{"formula": "NO adsorbed on the Ru (0001) facet", "xc": "detailed balance with unit sticking on r2SCAN+rVV10//rev-vdW-DF2", "remark": "the same calculation in rev-vdW-DF2 missed its lab check on binding energies", "log10 k_des (s⁻¹) at 200 °C": -13.6, "log10 k_des (s⁻¹) at 300 °C": -8.4, "log10 k_des (s⁻¹) at 400 °C": -4.7}
{"formula": "C2H4 adsorbed on Si-terminated C54-TiSi2(111)", "xc": "detailed balance with unit sticking on rev-vdW-DF2", "remark": "this method missed its lab check on binding energies", "log10 k_des (s⁻¹) at 200 °C": 8.5, "log10 k_des (s⁻¹) at 300 °C": 9.9, "log10 k_des (s⁻¹) at 400 °C": 10.9}
{"formula": "AlH2I adsorbed on Al-terminated γ-TiAl(110)", "xc": "detailed balance with unit sticking on r2SCAN+rVV10//rev-vdW-DF2", "remark": "the same calculation in rev-vdW-DF2 missed its lab check on binding energies; a bond is so stretched that an adsorbate may be little more than its pieces; the slab's lower magnetic state isn't used", "log10 k_des (s⁻¹) at 200 °C": -8.4, "log10 k_des (s⁻¹) at 300 °C": -3.9, "log10 k_des (s⁻¹) at 400 °C": -0.8}
{"formula": "CH3CCH adsorbed on the Si-terminated Mo3Si(110) surface", "xc": "detailed balance with unit sticking on RPBE//rev-vdW-DF2", "remark": "the same calculation in rev-vdW-DF2 missed its lab check on binding energies", "log10 k_des (s⁻¹) at 200 °C": 3.4, "log10 k_des (s⁻¹) at 300 °C": 5.9, "log10 k_des (s⁻¹) at 400 °C": 7.6}
{"formula": "SiF2I2 adsorbed on the Si-terminated NbSi2(10-12) surface", "xc": "detailed balance with unit sticking on rev-vdW-DF2", "remark": "this method missed its lab check on binding energies", "log10 k_des (s⁻¹) at 200 °C": 11.7, "log10 k_des (s⁻¹) at 300 °C": 12.6, "log10 k_des (s⁻¹) at 400 °C": 13.1}
{"formula": "CO on δ-Ni2Si(100), Ni-terminated, in the b < a < c axis setting", "xc": "detailed balance with unit sticking on r2SCAN+rVV10//rev-vdW-DF2", "remark": "the same calculation in rev-vdW-DF2 missed its lab check on binding energies", "log10 k_des (s⁻¹) at 200 °C": -5.1, "log10 k_des (s⁻¹) at 300 °C": -1.6, "log10 k_des (s⁻¹) at 400 °C": 0.9}
{"formula": "N(CH3)3 adspecies on the Al termination of CuAl2(001) (theta phase)", "xc": "detailed balance with unit sticking on optB88-vdW//rev-vdW-DF2", "remark": "the same calculation in rev-vdW-DF2 missed its lab check on binding energies", "log10 k_des (s⁻¹) at 200 °C": 6.6, "log10 k_des (s⁻¹) at 300 °C": 8.3, "log10 k_des (s⁻¹) at 400 °C": 9.5}
{"formula": "MoOCl3/MoSi2(10-11) (hexagonal phase, Si termination)", "xc": "detailed balance with unit sticking on r2SCAN+rVV10//rev-vdW-DF2", "remark": "the same calculation in rev-vdW-DF2 missed its lab check on binding energies; some starts fell apart, so it may be short-lived", "log10 k_des (s⁻¹) at 200 °C": -14.5, "log10 k_des (s⁻¹) at 300 °C": -8.6, "log10 k_des (s⁻¹) at 400 °C": -4.5}
{"formula": "CH3C(CH2)OH adsorbed on the Mo (110) facet", "xc": "detailed balance with unit sticking on rev-vdW-DF2", "remark": "this method missed its lab check on binding energies", "log10 k_des (s⁻¹) at 200 °C": -2.0, "log10 k_des (s⁻¹) at 300 °C": 1.5, "log10 k_des (s⁻¹) at 400 °C": 3.9}
{"formula": "BH3 adsorbed on the Ir (111) facet", "xc": "detailed balance with unit sticking on rev-vdW-DF2", "remark": "this method missed its lab check on binding energies", "log10 k_des (s⁻¹) at 200 °C": -13.2, "log10 k_des (s⁻¹) at 300 °C": -8.0, "log10 k_des (s⁻¹) at 400 °C": -4.4}
{"formula": "WF6 adsorbed on the W (110) facet", "xc": "detailed balance with unit sticking on rev-vdW-DF2", "remark": "this method missed its lab check on binding energies; an adsorbed state has a lower form, perhaps behind a barrier; some starts fell apart, so it may be short-lived", "log10 k_des (s⁻¹) at 200 °C": 3.7, "log10 k_des (s⁻¹) at 300 °C": 5.6, "log10 k_des (s⁻¹) at 400 °C": 7.0}
{"formula": "CH3CH2CH3 adsorbed on the Rh (211) facet", "xc": "detailed balance with unit sticking on r2SCAN+rVV10//rev-vdW-DF2", "remark": "the same calculation in rev-vdW-DF2 missed its lab check on binding energies; the slab's lower magnetic state isn't used", "log10 k_des (s⁻¹) at 200 °C": 7.9, "log10 k_des (s⁻¹) at 300 °C": 9.2, "log10 k_des (s⁻¹) at 400 °C": 10.1}
{"formula": "HCl adsorbed on Si-terminated IrSi(011) (axes b < a < c)", "xc": "detailed balance with unit sticking on optB88-vdW//rev-vdW-DF2", "remark": "the same calculation in rev-vdW-DF2 missed its lab check on binding energies", "log10 k_des (s⁻¹) at 200 °C": 10.6, "log10 k_des (s⁻¹) at 300 °C": 11.2, "log10 k_des (s⁻¹) at 400 °C": 11.6}
{"formula": "cyclo[CH(SiCl3)CHCHCHCH] adsorbed on Si-terminated ZrSi2(021) (axes c < a < b)", "xc": "detailed balance with unit sticking on r2SCAN+rVV10//rev-vdW-DF2", "remark": "the same calculation in rev-vdW-DF2 missed its lab check on binding energies", "log10 k_des (s⁻¹) at 200 °C": 1.8, "log10 k_des (s⁻¹) at 300 °C": 4.8, "log10 k_des (s⁻¹) at 400 °C": 6.9}
{"formula": "surface-bound Al(2,4-pentanedionate)Cl2 on Al3Sc (111), Al/Sc-terminated", "case": "acac: acetylacetonate", "xc": "detailed balance with unit sticking on r2SCAN+rVV10//rev-vdW-DF2", "remark": "the same calculation in rev-vdW-DF2 missed its lab check on binding energies", "log10 k_des (s⁻¹) at 200 °C": -1.0, "log10 k_des (s⁻¹) at 300 °C": 2.5, "log10 k_des (s⁻¹) at 400 °C": 4.9}
{"formula": "SiCl3I adsorbed on Ru/Si-terminated CsCl-type RuSi(110)", "xc": "detailed balance with unit sticking on optB88-vdW//rev-vdW-DF2", "remark": "the same calculation in rev-vdW-DF2 missed its lab check on binding energies", "log10 k_des (s⁻¹) at 200 °C": 9.0, "log10 k_des (s⁻¹) at 300 °C": 10.2, "log10 k_des (s⁻¹) at 400 °C": 11.1}
{"formula": "Ni(CO)4 adsorbed on Al/Ni-terminated NiAl(110)", "xc": "detailed balance with unit sticking on rev-vdW-DF2", "remark": "this method missed its lab check on binding energies", "log10 k_des (s⁻¹) at 200 °C": 11.7, "log10 k_des (s⁻¹) at 300 °C": 12.6, "log10 k_des (s⁻¹) at 400 °C": 13.2}
{"formula": "Cu(111) with adsorbed BH2OC(CH3)(CHC(CH3)(O))", "xc": "detailed balance with unit sticking on r2SCAN+rVV10//rev-vdW-DF2", "remark": "the same calculation in rev-vdW-DF2 missed its lab check on binding energies", "log10 k_des (s⁻¹) at 200 °C": 10.6, "log10 k_des (s⁻¹) at 300 °C": 11.7, "log10 k_des (s⁻¹) at 400 °C": 12.5}
{"formula": "CH4 on Al/Co-terminated CoAl(110)", "xc": "detailed balance with unit sticking on r2SCAN+rVV10//rev-vdW-DF2", "remark": "the same calculation in rev-vdW-DF2 missed its lab check on binding energies; the slab's lower magnetic state isn't used", "log10 k_des (s⁻¹) at 200 °C": 11.5, "log10 k_des (s⁻¹) at 300 °C": 11.5, "log10 k_des (s⁻¹) at 400 °C": 11.5}
{"formula": "ring-closed CH2CH2CH2CHCH adsorbed on the aluminum-terminated (110) face of Al3Ti", "xc": "detailed balance with unit sticking on rev-vdW-DF2", "remark": "this method missed its lab check on binding energies", "log10 k_des (s⁻¹) at 200 °C": 11.0, "log10 k_des (s⁻¹) at 300 °C": 11.8, "log10 k_des (s⁻¹) at 400 °C": 12.3}
{"formula": "C2H2 adsorbed on the (010) surface of ScSi with mixed Sc/Si termination (lattice parameters c < a < b)", "xc": "detailed balance with unit sticking on optB88-vdW//rev-vdW-DF2", "remark": "the same calculation in rev-vdW-DF2 missed its lab check on binding energies; the program warned about an electronic state", "log10 k_des (s⁻¹) at 200 °C": -4.3, "log10 k_des (s⁻¹) at 300 °C": -0.6, "log10 k_des (s⁻¹) at 400 °C": 2.0}
{"formula": "C2H6 adsorbed on the Pt (111) facet", "xc": "detailed balance with unit sticking on optB88-vdW//rev-vdW-DF2", "remark": "the same calculation in rev-vdW-DF2 missed its lab check on binding energies", "log10 k_des (s⁻¹) at 200 °C": 10.6, "log10 k_des (s⁻¹) at 300 °C": 11.1, "log10 k_des (s⁻¹) at 400 °C": 11.5}
{"formula": "AlI3 on Al/Ir-terminated IrAl(110)", "xc": "detailed balance with unit sticking on rev-vdW-DF2", "remark": "this method missed its lab check on binding energies", "log10 k_des (s⁻¹) at 200 °C": -16.5, "log10 k_des (s⁻¹) at 300 °C": -10.7, "log10 k_des (s⁻¹) at 400 °C": -6.6}
{"formula": "AlClI2 on Al/Rh-terminated RhAl(110)", "xc": "detailed balance with unit sticking on RPBE//rev-vdW-DF2", "remark": "the same calculation in rev-vdW-DF2 missed its lab check on binding energies; a pose with a barely broken bond is lower; some starts fell apart, so it may be short-lived", "log10 k_des (s⁻¹) at 200 °C": 3.9, "log10 k_des (s⁻¹) at 300 °C": 6.2, "log10 k_des (s⁻¹) at 400 °C": 7.7}
{"formula": "cyclo[CH(SiH3)CHCHCHCH] adsorbed on Si-terminated CoSi2(111)", "xc": "detailed balance with unit sticking on r2SCAN+rVV10//rev-vdW-DF2", "remark": "the same calculation in rev-vdW-DF2 missed its lab check on binding energies", "log10 k_des (s⁻¹) at 200 °C": 8.6, "log10 k_des (s⁻¹) at 300 °C": 10.2, "log10 k_des (s⁻¹) at 400 °C": 11.3}
{"formula": "SiH2(CH3)2 adsorbed on the Ni (111) facet", "xc": "detailed balance with unit sticking on rev-vdW-DF2", "remark": "this method missed its lab check on binding energies; some starts fell apart, so it may be short-lived", "log10 k_des (s⁻¹) at 200 °C": 12.1, "log10 k_des (s⁻¹) at 300 °C": 12.5, "log10 k_des (s⁻¹) at 400 °C": 12.8}
{"formula": "Al(CH3)2Cp adsorbed on Al-terminated Al3Ta(110)", "xc": "detailed balance with unit sticking on r2SCAN+rVV10//rev-vdW-DF2", "remark": "the same calculation in rev-vdW-DF2 missed its lab check on binding energies; some starts fell apart, so it may be short-lived", "log10 k_des (s⁻¹) at 200 °C": 2.0, "log10 k_des (s⁻¹) at 300 °C": 5.0, "log10 k_des (s⁻¹) at 400 °C": 7.1}
{"formula": "CH2NH adsorbed on Co(0001)", "xc": "detailed balance with unit sticking on optB88-vdW//rev-vdW-DF2", "remark": "the same calculation in rev-vdW-DF2 missed its lab check on binding energies", "log10 k_des (s⁻¹) at 200 °C": 3.0, "log10 k_des (s⁻¹) at 300 °C": 5.5, "log10 k_des (s⁻¹) at 400 °C": 7.2}
{"formula": "HBr adsorbed on Si-terminated Mo5Si3(110)", "xc": "detailed balance with unit sticking on optB88-vdW//rev-vdW-DF2", "remark": "the same calculation in rev-vdW-DF2 missed its lab check on binding energies", "log10 k_des (s⁻¹) at 200 °C": 10.8, "log10 k_des (s⁻¹) at 300 °C": 11.4, "log10 k_des (s⁻¹) at 400 °C": 11.8}
{"formula": "adsorbed H2O on the silicon-terminated (210) surface of HfSi (indexed with b < c < a)", "xc": "detailed balance with unit sticking on rev-vdW-DF2", "remark": "this method missed its lab check on binding energies", "log10 k_des (s⁻¹) at 200 °C": 5.7, "log10 k_des (s⁻¹) at 300 °C": 7.3, "log10 k_des (s⁻¹) at 400 °C": 8.4}